DFT results

Formula	Symmetry	System	Method	Remark	Energy of substitution [eV]
wurtzite MgSe	-	Ga on the Mg site, 1 in 24	WC	doubtful: it includes the strain energy of another functional's geometry	2.5
chalcopyrite AlAgTe2	-	Zn on the Ag site, 1 in 8	HSE06 hybrid DFT	doubtful: it includes the strain energy of another functional's geometry	1.1
SrMg2Au	Cmcm	La substituting for Sr, 1 in 8	SOGGA11	doubtful: it includes the strain energy of another functional's geometry	0.0
tetragonal YSi3	No. 139	As on the Si site (site 2 of 2), 1 in 24	DFT (PBEsol)	-	0.1
tetragonal YLa4Se5	No. 139	Te on the Se site (next to 6 La), 1 in 25	HSE06 hybrid DFT	-	1.0
WAlO4	Cmmm	Mo substituting for W, 1 in 4	N12	doubtful: it includes the strain energy of another functional's geometry	0.3
LaAt3	-	Se on the At site (2-fold site) in a sheet, 1 in 24	SOGGA	doubtful: it includes the strain energy of another functional's geometry	1.2
monoclinic VLaOSe2	No. 12	Mn on the vanadium site (12-fold site), 1 in 6	HSE06 hybrid DFT	-	1.7
rhombohedral Cd6S5Se	No. 146	Ga on the Cd site (site 1 of 4), 1 in 12	MACE-MPA-0 (machine-learned potential)	-	0.3
hexagonal Y5Si3	No. 193	Cu on the Si site, 1 in 12	HSE06 hybrid DFT	doubtful: it includes the strain energy of another functional's geometry	2.3
kesterite-type ZnCu2GeS4	-	Ru on the Zn site, 1 in 4	DFT (PBEsol)	-	2.5
monoclinic NbZr5C6	No. 12	Si on the C site (site 2 of 2), 1 in 18	r2SCAN+D3(BJ)	-	2.8
hexagonal WPdP2	No. 194	Se on the P site, 1 in 16	SG4	-	0.6
epsilon-Ti2N	P42/mnm	Ta substituting for Ti, 1 in 16	HSE06 hybrid DFT	-	0.6
cubic ZnBe3Te4	No. 215	Au on the Be site, 1 in 12	r2SCAN+D3(BJ)	doubtful	1.5
B-Ta2O5	-	Ce on the Ta site, 1 in 12	MACE-MPA-0 (machine-learned potential)	-	0.4
ilmenite-type VCuO3	No. 148	Y on the vanadium site, 1 in 8	r2SCAN+D3(BJ)	-	-1.2
Mn5Si3-type Zr5Si3	-	Sn on the Si site, 1 in 12	DFT (PBEsol)	-	0.9
rhombohedral TlRbBr3	No. 148	Sn on the Tl site (site 1 of 2), 1 in 6	DFT (PBEsol)	-	-0.6
triclinic Sc5O2	No. 2	vanadium on the Sc site (site 3 of 3), 1 in 20	r2SCAN meta-GGA	-	1.3
triclinic Al3GaIn2Sb6	No. 1	Pb on the Al site (site 1 of 2), 1 in 9	SevenNet-l3i5+D3(BJ) (machine-learned potential)	-	0.6
rhombohedral V9Ta4	No. 166	Mn on the vanadium site (6-fold site), 1 in 36	SevenNet-0 (machine-learned potential)	-	-0.6
WRh3	P63/mmc	In substituting for Rh, 1 in 18	DFT-LDA	doubtful: it includes the strain energy of another functional's geometry	1.3
β-InSe	-	Au on the In site, 1 in 16	MACE-MPA-0+D3(BJ) (machine-learned potential)	-	1.7